Calculated properties

crystal	space group	case	theory	calculated bandgap [eV]
LiBiCl₄	C2/m	-	LDA (VWN)	2.65
YS (yttrium monosulfide)	-	film with its surfaces parallel to the (001) planes, thickness of about 11 Å, with substitution of the outermost Y by La	LDA	0.00
SiGe₂N₄ (010) surface	P2₁/m	7.6 Å thin film	PBEsol	1.01
HfZrO4	P21/m	(010) surface, 7.2 Å film	PBE0@PBE	6.31